According to r2SCAN linear response, Monte Carlo, Ir2 Mn1 Ti1 [Fm-3m] (transition: Curie) has a TC (linear response) of 339 K.

According to PBE+U linear response, Monte Carlo, vanadium dioxide [Pca2_1] (transition: Curie) has a TC (linear response) of 230 K.

At the r2SCAN linear response, Monte Carlo level, F6 Ti1 V1 [P312] (transition: Curie) shows a TC (linear response) of 94 K.

According to PBE linear response, Monte Carlo, Co1 Mn2 Rh1 [Fm-3m] (transition: Curie) has a TC (linear response) of 602 K.

At the r2SCAN linear response, Monte Carlo level, Co1 Fe2 Si1 [P-43m] (transition: Curie) shows a TC (linear response) of 1237 K.

At the r2SCAN linear response, Monte Carlo level, Br4 Cs1 Mn1 [R-3] (transition: Curie) shows a TC (linear response) of 256 K.

At the r2SCAN linear response, Monte Carlo level, Ni2 O6 Ru1 Sc1 [R3] (transition: Curie) shows a TC (linear response) of 467 K.

At the r2SCAN linear response, Monte Carlo level, Ac2 Co1 Ni1 O6 [C2/m] (transition: Curie) shows a TC (linear response) of 271 K.

At the PBE linear response, Monte Carlo level, Co4 In1 Mn2 Sb1 [P4/mmm] (transition: Curie) shows a TC (linear response) of 845 K.

According to PBE+U linear response, Monte Carlo, Cl6 Fe1 Mo1 [Cc] (transition: Curie) has a TC (linear response) of 124 K.

At the r2SCAN linear response, Monte Carlo level, Ga3 Li3 Ni2 O8 [R-3m] (transition: Curie) shows a TC (linear response) of 440 K.

According to PBE linear response, Monte Carlo, Ga1 Ge1 Mn2 Ni4 [R-3m] (transition: Curie) has a TC (linear response) of 425 K.

At the PBE+U linear response, Monte Carlo level, F6 Fe1 Pd1 Rb1 [F-43m] (transition: Curie) shows a TC (linear response) of 505 K.

According to PBE linear response, Monte Carlo, Ba6Fe3Ge5Te5 [R-3m] (transition: Curie) has a TC (linear response) of 361 K.

According to r2SCAN linear response, Monte Carlo, Heusler Co2FeGe [Fm-3m] (transition: Curie) has a TC (linear response) of 1519 K. Experimentally, it has a Curie temperature of 981 K (L2_1).

At the PBE+U linear response, Monte Carlo level, V3O5 [P-1] (transition: Curie) shows a TC (linear response) of 145 K.

According to r2SCAN linear response, Monte Carlo, Mn3 Se4 [C2/m] (transition: Curie) has a TC (linear response) of 538 K.

According to r2SCAN linear response, Monte Carlo, Ni3Fe3O8 [R-3m] (transition: Curie) has a TC (linear response) of 798 K.

According to PBE linear response, Monte Carlo, B1 Co1 Mn1 [P-62m] (transition: Curie) has a TC (linear response) of 1135 K.

According to PBE linear response, Monte Carlo, Ga1 Mn1 Pt2 [I4/mmm] (transition: Curie) has a TC (linear response) of 412 K.

According to PBE linear response, Monte Carlo, Ag1 Mn1 Te2 [I-42d] (transition: Curie) has a TC (linear response) of 387 K.